formula; system; theory; remark; permeation activation energy E_P (maximum along the most favorable pathway through the glass, measured from the free gas) [eV]; E_TS − E_min for diffusion (TS: highest point of the easiest path through the glass, min: lowest-energy site) [eV]
trigonally bonded (sp²) a-BN; one Ne atom, diffusion bottleneck of a single cell, in an B8N8 ring, centered 2.15 Å from the closest atom of the guest-free glass, closest contact d(Ne–N) = 2.33 Å; r2SCAN on r2SCAN+rVV10 geometries; "not checked against measurements; the glass is a bond-switching model"; 0.75; 0.76